Simulation summary

r2SCAN+rVV10 run on Hf2Sr2S7 (C2/m, monoclinic) finished: magnetization M = 0.00 μ_B/atom